Computed values

According to B3PW91, CuS2O7 in #2 has a calculated Eg of 3.9 eV.